α-cristobalite SiO₂(101) with a single-silanol density of 4.9 nm⁻², band of the Si-O stretch of OH bonded to Si (mixed with the bend of OH bonded to Si; motion of the slab's own bonds; 5 modes per cell) at the reacting site before the step O-SiMe3* + SiCl4 → O-SiCl3* + SiMe3Cl (earlier: SiMe3(NMe2) binds at O-H and loses NMe2 as HNMe2), simulation cell of 1.6 nm²
functional: rev-vdW-DF2
mean length of the bonds involved in the stretch: 1.644 Å